Simulation summary

Calculations on gadolinium scandium oxide (GdScO3) in R-3 (T = 300 K) with r2SCAN meta-GGA yield an ω at 50% κph accumulation of 53 cm-1 and an ω at 90% κph accumulation of 181 cm-1.